Compound  System  Method  Remark  Result
F-substituted α-Al2O3(0001) (initially bare, 5.1 O replaced per nm², 2 F per replaced O)  simulation cell with a 1.37 nm² cross-section parallel to the surface  r2SCAN+rVV10  from a provisional projection  mean ICOHP in the starting surface of the aluminum–oxygen back bonds that remain intact, surface Al subsequently bonded to 1 added F -5.31 eV; ⟨ICOHP⟩ of intact Al–O backbonds, after modification, surface Al with 1 added F -5.18 eV
a-InGaZnO4 with surface OH (rearranged structure) after OH → Cl exchange at 3.4 sites/nm²  simulation cell with a 1.16 nm² cross-section parallel to the surface  r2SCAN+rVV10  a rebuilt layer, which a real surface needn't reach; from a provisional projection; one patch of a glass that a learned potential made  mean ICOHP in the starting surface of the zinc–oxygen back bonds that remain intact, surface Zn subsequently bonded to 1 added Cl -1.65 eV; ⟨ICOHP⟩ of intact Zn–O backbonds, after modification, surface Zn with 1 added Cl -1.78 eV
MgO(100) slab with 2.8 HF per nm² adsorbed on its originally bare surface  simulation cell with a 1.41 nm² cross-section parallel to the surface  r2SCAN+rVV10  a rebuilt layer, which a real surface needn't reach; from a provisional projection  mean ICOHP in the starting surface of the magnesium–oxygen back bonds that remain intact, surface Mg subsequently bonded to 1 added F -1.39 eV; ⟨ICOHP⟩ of intact Mg–O backbonds, after modification, surface Mg with 1 added F -1.42 eV
F-terminated α-cristobalite SiO2(101) surface (4.9 F/nm²) after replacement of 1.8 O atoms per nm² with 2 F each  simulation cell with a 1.63 nm² cross-section parallel to the surface  r2SCAN+rVV10  from a provisional projection  mean ICOHP in the starting surface of the silicon–oxygen back bonds that remain intact, surface Si subsequently bonded to 1 added F -9.09 eV; ⟨ICOHP⟩ of intact Si–O backbonds, after modification, surface Si with 1 added F -9.22 eV